| Compound | Symmetry | Functional | Remark | Mixing energy relative to ZrTi2VSi4 and HfTi2VSi4 in the Pmmm structure [meV per atom] |
|---|---|---|---|---|
| HfZrTi4V2Si8 | Cmmm | PET-OMat-S (machine-learned potential) | doubtful: the cell and its end members may not have kept one structure | 0.409 |